Calculations on Ti12PdZn3 (space group P4/mmm) with r2SCAN yield a spontaneous magnetization of 0.069 T and a Fermi-level spin polarization of 2 %.
With r2SCAN, we obtain for Ca4SiBi (space group C2/c) a spontaneous magnetization of 0.021 T and a Fermi-level spin polarization of -58 %.
Calculations on Al3Cu2CoZrSc2 (space group Amm2) with r2SCAN yield a spontaneous magnetization of 0.080 T and a Fermi-level spin polarization of -9 %.
With r2SCAN, we obtain for La2Co4InGe3 (space group P-4m2) a spontaneous magnetization of 0.001 T and a Fermi-level spin polarization of -5 %.
With r2SCAN, we obtain for GaCoZr (space group P-62m) a spontaneous magnetization of 0.070 T and a Fermi-level spin polarization of 6 %.
With r2SCAN, we obtain for La3InGe (space group Fmmm) a spontaneous magnetization of 0.041 T and a Fermi-level spin polarization of 33 %.
With r2SCAN, we obtain for Zn2AuMn (space group F-43m) a spontaneous magnetization of 0.76 T and a Fermi-level spin polarization of -25 %.
With r2SCAN, we obtain for Al3CrTi4 (space group P4/mmm) a spontaneous magnetization of 0.033 T and a Fermi-level spin polarization of 42 %.
Calculations on VTiCrTe4 (space group Cm) with r2SCAN yield a spontaneous magnetization of 0.46 T and a Fermi-level spin polarization of 99 %.
With r2SCAN+rVV10, we obtain for UCaNa2Te4 (space group P2/m) a spontaneous magnetization of 0.091 T and a Fermi-level spin polarization of 100 %.
Calculations on AmNaFr2I6 (space group Fm-3m) with r2SCAN+rVV10 yield a spontaneous magnetization of 0.15 T.
With r2SCAN+rVV10, we obtain for PaCeK2Se4 (space group P2/m) a spontaneous magnetization of 0.14 T and a Fermi-level spin polarization of 96 %.